Simulation summary

- Cs4GeS4 [P4_2/nmc]: r2SCAN+rVV10 Ge–S nearest-neighbor distance 2.23 Å, Cs–S nearest-neighbor distance 3.49 Å
- TiBaS4 [C2/c]: r2SCAN+rVV10 first-neighbor distance r(S–S) 2.07 Å, Ti–S nearest-neighbor distance 2.23 Å, Ba–S nearest-neighbor distance 3.13 Å
- EuGeS3 [P-1]: r2SCAN+rVV10 Ge–S nearest-neighbor distance 2.17 Å, Eu–S nearest-neighbor distance 2.87 Å
- TiMn2BaSi2O10 [P2_1/m]: r2SCAN+U Si–O nearest-neighbor distance 1.60 Å, Ti–O nearest-neighbor distance 1.71 Å, Mn–O nearest-neighbor distance 1.87 Å, Ba–O nearest-neighbor distance 2.74 Å
- Ir2HfMg [P4/mmm]: DFT (r2SCAN) Mg–Ir nearest-neighbor distance 2.75 Å, Hf–Ir nearest-neighbor distance 2.76 Å
- Fe2ZrScSi2C [Cm]: DFT (r2SCAN) Fe–C nearest-neighbor distance 1.76 Å, Fe–Si nearest-neighbor distance 2.23 Å, Zr–C nearest-neighbor distance 2.43 Å, Sc–C nearest-neighbor distance 2.44 Å
- Ni2Ca2O5 [Pbam]: r2SCAN+U Ni–O nearest-neighbor distance 1.85 Å, Ca–O nearest-neighbor distance 2.38 Å
- CaGeB2O6 [C2/c]: DFT (r2SCAN) B–O nearest-neighbor distance 1.36 Å, Ge–O nearest-neighbor distance 1.86 Å, Ca–O nearest-neighbor distance 2.28 Å
- VRuIr [Cmcm]: DFT (r2SCAN) V–Ir nearest-neighbor distance 2.62 Å, first-neighbor distance r(Ru–Ru) 2.63 Å
- Ni2RhI6 [C2/m]: r2SCAN+U+rVV10 Rh–I nearest-neighbor distance 2.64 Å, Ni–I nearest-neighbor distance 2.71 Å
- Ta4PuO12 [I4/mmm]: DFT (r2SCAN) Ta–O nearest-neighbor distance 1.94 Å, Pu–O nearest-neighbor distance 2.39 Å
- Sn2Ga2Sr2Ba [Immm]: DFT (r2SCAN) first-neighbor distance r(Ga–Ga) 2.46 Å, Ga–Sn nearest-neighbor distance 2.74 Å, Sr–Ga nearest-neighbor distance 3.46 Å, Ba–Ga nearest-neighbor distance 3.61 Å